First-principles data

Task: estimate the r2SCAN result for cubic CuTeSe [P213].
Answer: lattice constant a 6.396 Å, density 6.856 g/cm³, mean distance to the nearest neighbour 2.571 Å and shortest distance between two atoms 2.546 Å

Q: What does r2SCAN give for rhombohedral Ti2W5 [R-3m]?
A: The lattice constant a is 4.479 Å and the lattice constant c is 19.15 Å.

Task: estimate the r2SCAN result for Ag substituting for Mo in Mo2C [P-31m] (1 in 18).
Answer: lattice constant a 5.220 Å, lattice constant c 4.786 Å, mean distance from the doped site to its 3 nearest neighbours 2.264 Å and change in volume per atom 0.910 %

Task: estimate the PBEsol result for a Bi substitutional on Cu in tetragonal Cu2HgSnS4 [I-42m] (on 1 of 8 sublattice sites).
Answer: lattice constant a 5.627 Å, lattice constant c 11.13 Å, mean distance from the doped site to its 4 nearest neighbours 2.697 Å and change in volume per atom 5.769 %

Q: What does r2SCAN+D3(BJ) give for an Al substitutional on W in 2H-tungsten disulfide (x_Al = 12.5%)?
A: The lattice constant a is 3.201 Å, the lattice constant c is 12.26 Å, the mean distance from the doped site to its 6 nearest neighbours is 2.395 Å and the change in volume per atom is 0.916 %.

Task: estimate the r2SCAN result for Br substituting for O (site 3 of 4) in Zn3Ta2O8 [C2/c] (1 in 16).
Answer: lattice constant a 8.945 Å, lattice constant b 8.480 Å, lattice constant c 9.856 Å, mean distance from the doped site to its 3 nearest neighbours 2.585 Å and change in volume per atom 6.466 %

Q: What does r2SCAN give for trigonal ordered Mg0.25Cd0.75Se [P3m1]?
A: The lattice constant a is 4.311 Å and the lattice constant c is 14.03 Å.

Q: What does r2SCAN give for Y substituting for Ag in L12 Pt3Ag [Pm-3m] (25% Y)?
A: The lattice constant a is 4.004 Å, the mean distance from the doped site to its 12 nearest neighbours is 2.858 Å and the change in volume per atom is 2.718 %.

Q: What does r2SCAN+D3(BJ) give for SnBiSe3 [R-3]?
A: The lattice constant a is 7.030 Å, the lattice constant c is 20.59 Å, the density is 6.385 g/cm³, the mean distance to the nearest neighbour is 2.640 Å and the mean distance from Bi to its 6 nearest neighbours is 2.986 Å.

Q: What does r2SCAN give for a Cd substitutional on Ti in Ruddlesden–Popper Sr3Ti2O7 [I4/mmm] (on 1 of 8 sublattice sites)?
A: The lattice constant a is 3.932 Å, the lattice constant c is 20.42 Å, the mean distance from the doped site to its 6 nearest neighbours is 2.095 Å and the change in volume per atom is 1.934 %.

Q: What does r2SCAN give for monoclinic TiSn3S4Te4 [C2]?
A: The lattice constant a is 12.98 Å, the lattice constant b is 7.807 Å and the lattice constant c is 7.675 Å.

Q: What does rVV10 give for an In substitutional on Ge in monoclinic ordered Sn0.75Ge0.25Se [Pm] (on 1 of 4 sublattice sites)?
A: The lattice constant a is 4.561 Å, the lattice constant b is 4.176 Å, the lattice constant c is 11.73 Å, the mean distance from the doped site to its 3 nearest neighbours is 2.881 Å and the change in volume per atom is 0.352 %.